Calculated properties

In$_{4}$N$_{3}$As in P3m1, No. 156 (-1.2% [0001] uniaxial strain) was studied in HSE, where its calculated VBM–CBM gap equals 0.00 eV.
Within HSE, Tl$_{2}$FBr in R$\bar{3}$m, No. 166 is found to have a calculated VBM–CBM gap of 2.48 eV.
SnGeSeTe in R3m, No. 160 (+1.5% isotropic strain within the (0001) plane) was studied in r²SCAN, where its calculated VBM–CBM gap equals 0.58 eV.
Within HSE, Sr2ScWS3O3 in Cm (remark: doubtful: a missing or small moment may come from starting with too little spin, or none) is found to have a calculated VBM–CBM gap of 0.00 eV.
Within MS-PBEl, NiSnF$_{6}$ in R$\bar{3}$, No. 148 (P = 10 GPa) is found to have a calculated VBM–CBM gap of 3.07 eV.
Within MS1, K$_{2}$SnMg$_{2}$Te$_{4}$ in C2/m, No. 12 (lattice fixed to that of Tl$_{2}$SnMg$_{2}$Te$_{4}$) is found to have a calculated VBM–CBM gap of 1.08 eV.
FrBaF$_{3}$ in R3c, No. 161 was studied in HSE, where its calculated VBM–CBM gap equals 7.21 eV.
Within r2SCAN+D3(BJ), AgBC$_{4}$N$_{4}$ in P$\bar{4}$3m, No. 215 is found to have a calculated VBM–CBM gap of 4.60 eV.